DFT results

Q: What does DFT (r2SCAN) give for ZrNbCo2H6 (Amm2)?
A: The formation enthalpy is -0.28 eV atom⁻¹.

Task: estimate the DFT (r2SCAN) result for BaMgBeF6 (F-43m).
Answer: net magnetization 0.00 μ_B/atom

Q: What does r²SCAN+rVV10 give for CsGaS2-mC16?
A: The net magnetization is 0.00 μ_B/atom.

Q: What does DFT (r2SCAN) give for ThRhAsN (P4/nmm)?
A: The density ρ is 9.76 g/cm^3, the energy above the lowest-energy combination of other phases is -133 meV/atom, the atomisation energy per atom is 6.18 eV atom⁻¹ and the DOS at E_F is 0.41 per eV per atom.